compound; system; method; remark; total energy with respect to the rutile phase [meV per formula unit]
anatase TiO2 with 1 Y for Ti and 1 interstitial H in 16 formula units; lowest arrangement found, stress-free; r²SCAN+rVV10; "this method missed its lab check; the rutile cell can't hold a distortion that may lower it; these methods wrongly put other TiO2 phases below rutile"; 8.3